Calculated properties

formula	space group	case	theory	result
Au3 Hf5	P4/mmm	applied [110]–[001] shear of +1.5%	PBEsol	DOS near E_F (about ±0.2 eV) 0.716 states/eV per atom; E(ε) − E(0) 0.864 meV per atom; stress in shear 1.047 GPa
Al3 Ni1 Ru1	P3m1	-	LDA	formation energy -0.53 eV per atom